Simulation summary

monoclinic (P21/c) ZrO2 with Y on 6.25% of the cation sites and compensating vacancies on 1.56% of the O sites, clamped to the polar phase's (001) plane at -1% biaxial strain, in its own lowest orientation, one quasi-random Zr30Y2O63 cell by r²SCAN+rVV10 → Y effective coordination number 6.8, average bond distance of Y to its bonded neighbors 2.257 Å, Zr effective coordination number 6.6, average bond distance of Zr to its bonded neighbors 2.128 Å, O effective coordination number 3.4, average bond distance of O to its bonded neighbors 2.133 Å
monoclinic P21/c Hf₀.₅Zr₀.₅O₂ with 6.25% cation-site Y doping and 1.56% of O sites vacant for charge compensation, Hf₁₅Zr₁₅Y₂O₆₃ SQS supercell, one configuration, matched to the polar phase's (001) plane at -3% biaxial strain, own lowest-energy orientation by r²SCAN+rVV10 → Y effective coordination number 6.7, average bond distance of Y to its bonded neighbors 2.234 Å, Hf effective coordination number 6.5, average bond distance of Hf to its bonded neighbors 2.096 Å, Zr effective coordination number 6.5, average bond distance of Zr to its bonded neighbors 2.109 Å